lutetium scandium aluminum oxide Lu₂ScAlO₆ (space group C2/m, monoclinic), titanium-on-scandium substitution, on 1 of 4 sublattice sites; r2SCAN meta-GGA; net spin moment of the cell: 1 μB; largest spin moment on one atom: 0.718 μB
B2 CoAl, germanium-on-cobalt substitution, on 1 of 16 sublattice sites; DFT-LDA; density of states within about 0.4 eV of the Fermi level: 0.566 states/eV per atom; net spin moment of the cell: 0.000 μB; largest spin moment on one atom: 0.000 μB
ZrWN2 (space group P-6m2); r2SCAN meta-GGA (remark: doubtful); density of states within about 0.4 eV of the Fermi level: 0.364 states/eV per atom
Ca3Ni4In4, (001) film, about 8 Å thick (on the ordered crystal's own axes), with Tl for the outermost In; DFT (PBEsol); mean distance to the nearest neighbour: 2.660 Å; height between the outermost atoms: 7.206 Å; distance from a replaced site to the nearest atom of the rest of the film: 2.624 Å